Simulation summary

formula & system & theory & remark & XPS chemical shift of Si 2p3/2 vs. Si bonded to 2 H in SiH$_{2}$(g) (adsorbate-free surface work function added) [eV] \\
\hline
bare (110)-oriented tungsten surface & Si atom (bonded to 4 W of the surface) of reacted SiH2 (split into Si (on W) and 2 × H (on W)), surface coverage 0.88 nm⁻² & PBEsol ΔSCF on r2SCAN+rVV10 geometries & not checked against measurements; other products may be lower & -5.06 \\